DFT results

| Formula | System | Method | Remark | Result |
|---|---|---|---|---|
| the reaction Al(CH3)2Cl2* + Ti(CH3)Cl2* → Ti(CH3)2Cl2* + Al(CH3)Cl2* on Al-terminated Al3Ti(110) | - | harmonic transition-state theory on rev-vdW-DF2 | this method missed its lab check on barriers; close to its periodic image, so may depend on the cell's size; only an estimate, as no saddle converged | log10 of the forward rate constant in s⁻¹ (200 °C, per site at unit coverages) 3.5; log10 of the forward rate constant in s⁻¹ (300 °C, per site at unit coverages) 4.8; log10 of the forward rate constant in s⁻¹ (400 °C, per site at unit coverages) 5.8; log10 of the backward rate constant in s⁻¹ (300 °C, per site at unit coverages) 0.5 |
| dissociation of adsorbed CNH2 to adsorbed NH2 and C on the Rh(111) surface with atomic carbon preadsorbed at a coverage of 4.0 nm⁻² | 1.01 nm² cell | harmonic transition-state theory on r2SCAN+rVV10//rev-vdW-DF2 | the same calculation in rev-vdW-DF2 missed its lab check on clean surfaces' barriers; the layer rearranges into a higher form than its reference, and a lower one may exist; the slab's lower magnetic state isn't used | log10 of the forward rate constant in s⁻¹ (200 °C) -8.6; log10 of the forward rate constant in s⁻¹ (300 °C) -4.9; log10 of the forward rate constant in s⁻¹ (400 °C) -2.4; log10 of the backward rate constant in s⁻¹ (300 °C, per site at unit coverages) 3.1 |
| reaction MoCp2Cl2* + O* → Mo(cyclo[CCHCHCHCH])CpCl2* + OH* on Mo(110) | - | harmonic transition-state theory on rev-vdW-DF2 | this method missed its lab check on barriers; the path may rise further; the barrier may be far too high, as the path may not begin at the reactant's lowest pose; only an estimate, as no saddle converged; further bonds break past the saddle | log10 of the forward rate constant in s⁻¹ (200 °C, per site at unit coverages) 3.3; log10 of the forward rate constant in s⁻¹ (300 °C, per site at unit coverages) 4.9; log10 of the forward rate constant in s⁻¹ (400 °C, per site at unit coverages) 6.0; log10 of the backward rate constant in s⁻¹ (300 °C, per site at unit coverages) -18.3 |
| the reaction CHNH* → HCN* + H* on Al/Ni-terminated NiAl(110) | - | harmonic transition-state theory on optB88-vdW//rev-vdW-DF2 | the same calculation in rev-vdW-DF2 missed its lab check on barriers | log10 of the forward rate constant in s⁻¹ (200 °C) 0.0; log10 of the forward rate constant in s⁻¹ (300 °C) 2.4; log10 of the forward rate constant in s⁻¹ (400 °C) 4.1; log10 of the backward rate constant in s⁻¹ (300 °C, per site at unit coverages) 2.6 |
| the reaction CH4* → CH3* + H* on Ru(0001) precovered with 13.8 CH per nm² | 1.02 nm² cell | harmonic transition-state theory on optB88-vdW//rev-vdW-DF2 | the same calculation in rev-vdW-DF2 missed its lab check on clean surfaces' barriers | log10 of the forward rate constant in s⁻¹ (200 °C) -9.9; log10 of the forward rate constant in s⁻¹ (300 °C) -6.4; log10 of the forward rate constant in s⁻¹ (400 °C) -4.0; log10 of the backward rate constant in s⁻¹ (300 °C, per site at unit coverages) 11.6; log10 of the reaction probability per collision from the gas (300 °C, if the layer doesn't block it) -17.8 |
| reaction Ir(acac)* → Ir* + acac* on Al/Ir-terminated IrAl(110) | acac: acetylacetonate | harmonic transition-state theory on RPBE//rev-vdW-DF2 | the saddle is mainly another motion than the bond's breaking | log10 of the forward rate constant in s⁻¹ (200 °C) 2.2; log10 of the forward rate constant in s⁻¹ (300 °C) 4.1; log10 of the forward rate constant in s⁻¹ (400 °C) 5.4; log10 of the backward rate constant in s⁻¹ (300 °C, per site at unit coverages) 5.4 |
| decomposition of surface-bound HCO to surface-bound CH and oxygen adatom on Cu(111) | - | harmonic transition-state theory on r2SCAN+rVV10//rev-vdW-DF2 | the same calculation in rev-vdW-DF2 missed its lab check on barriers | log10 of the forward rate constant in s⁻¹ (200 °C) -2.6; log10 of the forward rate constant in s⁻¹ (300 °C) 0.0; log10 of the forward rate constant in s⁻¹ (400 °C) 1.8; log10 of the backward rate constant in s⁻¹ (300 °C, per site at unit coverages) 4.0 |
| the reaction SiF* + H* → HF* + Si* on Si-terminated C54-TiSi2(111) | - | harmonic transition-state theory on RPBE//rev-vdW-DF2 | a lower path, on which other bonds change too, may exist | log10 of the forward rate constant in s⁻¹ (200 °C, per site at unit coverages) -3.3; log10 of the forward rate constant in s⁻¹ (300 °C, per site at unit coverages) -0.4; log10 of the forward rate constant in s⁻¹ (400 °C, per site at unit coverages) 1.7 |
| formation of EtCp_ads and H_ads from EtCpH_ads on the Co(0001) slab | EtCpH: 1-ethylcyclopentadiene | harmonic transition-state theory on r2SCAN+rVV10//rev-vdW-DF2 | the same calculation in rev-vdW-DF2 missed its lab check on barriers | log10 of the forward rate constant in s⁻¹ (200 °C) 10.6; log10 of the forward rate constant in s⁻¹ (300 °C) 11.0; log10 of the forward rate constant in s⁻¹ (400 °C) 11.4; log10 of the backward rate constant in s⁻¹ (300 °C, per site at unit coverages) 4.6; log10 of the reaction probability per collision from the gas (300 °C) 0.0 |
| I loss from SiCl3I* to give SiCl3* and I* on the Si-terminated (210) facet of HfSi (axis convention b < c < a) | - | harmonic transition-state theory on rev-vdW-DF2 | this method missed its lab check on barriers; an adsorbate has partly split; the barrier may be too low, as DFT didn't follow the whole path; it probably has a faster way to split | log10 of the forward rate constant in s⁻¹ (200 °C) 10.6; log10 of the forward rate constant in s⁻¹ (300 °C) 10.8; log10 of the forward rate constant in s⁻¹ (400 °C) 11.0 |
| COOH(a) → CO(a) + OH(a) on the tungsten (110) surface | - | harmonic transition-state theory on rev-vdW-DF2 | this method missed its lab check on barriers | log10 of the forward rate constant in s⁻¹ (200 °C) 9.3; log10 of the forward rate constant in s⁻¹ (300 °C) 9.9; log10 of the forward rate constant in s⁻¹ (400 °C) 10.4; log10 of the backward rate constant in s⁻¹ (300 °C, per site at unit coverages) -0.3 |
| decomposition of surface-bound HCO to surface-bound CO and hydrogen adatom on Pt(111) | - | harmonic transition-state theory on RPBE//rev-vdW-DF2 | - | log10 of the forward rate constant in s⁻¹ (200 °C) 9.9; log10 of the forward rate constant in s⁻¹ (300 °C) 10.3; log10 of the forward rate constant in s⁻¹ (400 °C) 10.6; log10 of the backward rate constant in s⁻¹ (300 °C, per site at unit coverages) 2.5 |